DFT results

Crystal & Space group & Case & Functional & Remark & E$_B$(Zr 3d) − E$_B$(Zr 3d, perfect crystal) [eV] & Initial-state contribution to the Zr 3d core-level shift relative to the perfect crystal [eV] & Final-state contribution to the Zr 3d core-level shift relative to the perfect crystal [eV] \\
\hline
monoclinic ZrO2 & P21/c & Ge on Zr's site next to N on O's site, charge -1, on the O site with 4 Zr at 2.15 to 2.27 Å, atom: Zr with 6 O at 2.06 to 2.28 Å and 1 N at 2.26 Å, 2.3 Å from the defect & r2SCAN ΔSCF & such values missed their lab check, which had only other elements & -0.61 & -0.51 & -0.10 \\